Ir (Fm-3m), unsupported (110) film with a thickness of 1.09 nm, made, 8 atomic layers thick, top surface covered by an ordered fluorine overlayer at 9.5 atoms nm⁻², T = 300 K, current ∥ [1-10] by PBEsol + non-self-consistent spin-orbit coupling on rescaled r2SCAN geometries (remark: not checked against measurements; functionals differ widely on its moments; for the clean film: a lower magnetic state may have been missed) -> ballistic conductance normalized to the clean-film value in the same crystallographic direction 0.951
NiSi (Pnma), free-standing 0.84 nm thick (001) film, 12 atomic layers, both faces Si-terminated and cut 0.59 Å above the next Ni layer, with 5.9 Cl atoms/nm² adsorbed in an ordered layer on the top face, 300 K, current along [010] by r²SCAN (remark: not checked against measurements; for the clean film: a slightly lower magnetic state may exist) -> ballistic conductance normalized to the clean-film value in the same crystallographic direction 0.810
TiSi2 (Fddd), unsupported (001) film with a thickness of 1.07 nm, made, a shortest and c longest, 5 atomic planes, 5.1 ordered F adatoms per nm² on the top side, I ∥ [1-10] at 300 K by RPBE on rescaled r2SCAN geometries (remark: not checked against measurements; for the clean film: functionals differ widely on its moments) -> ballistic conductance normalized to the clean-film value in the same crystallographic direction 0.956
MoP (P-6m2), free-standing 0.8 nm thick (0001) film, 5 atomic layers, both faces Mo-terminated, with 5.5 F atoms/nm² adsorbed in an ordered layer on the top face, 300 K, current along [11-20] by RPBE on rescaled r2SCAN geometries (remark: not checked against measurements; for the clean film: functionals differ widely on its moments) -> ballistic conductance normalized to the clean-film value in the same crystallographic direction 0.661